DFT results

Compound; Space group; Case; Functional; Remark; Typical distance from Ta to the nearest Ta [Å]; Typical distance from Ta to the nearest Al [Å]; Typical distance from Al to the nearest Al [Å]
tetragonal Al3Ta (tantalum trialuminide); I4/mmm; antisite mixing between the sublattices, D0₂₂-type, Bragg-Williams order parameter 0.00, ordered: 1, random: 0; DFT-PBEsol; a cell changed shape, which a film might not allow; 2.82; 2.77; 2.77